Calculated properties

The initial uptake of bis(ethylcyclopentadienyl)ruthenium after the inhibitor tris(dimethylamino)(methyl)silane (100 Pa; a full layer wherever it stays) on bare Cu(111) vs. methylated a-SiO2 as a SiOCH model (2.8 nm⁻² Si-CH3, 1.4 nm⁻² OH) (precursor partial pressure 10 Pa) was studied in transition-state theory on r²SCAN+rVV10 (no better than guessing on published processes) (remark: this method missed its lab check on sticking probabilities; first steps on ideal surfaces, not a film's selectivity; one patch of a glass that a learned potential made; the slab may have a lower form; this approach missed its lab check on selectivity; uptake on Cu(111) may be too high), where its log10 uptake rate on Cu(111) minus log10 uptake rate on SiOCH at 250 °C equals 20.9 and its log10 uptake rate on Cu(111) minus log10 uptake rate on SiOCH at 350 °C equals 16.9.